First-principles data

According to r2SCAN on HSE06 geometries, a defect pair of O-site N and Mg-site Ti in B1 MgO (charge +2, spin 1/2, about C2v symmetry, nucleus: Mg with 5 O at 2.03 to 2.17 Å and 1 N at 2.18 Å, 2.18 Å from the atom with the most spin, mean of 4 alike) (remark: the isotropic part lacks core polarization) has an isotropic HFCC of magnesium-25 of 0.93 MHz and a b(²⁵Mg) = (A∥ − a)/2 of -0.81 MHz.